With r2SCAN+rVV10, we obtain for monoclinic MoK2O2S2 (C2/c, monoclinic) a heat capacity per unit mass at constant volume and 298 K of 0.551 kJ/(kg K).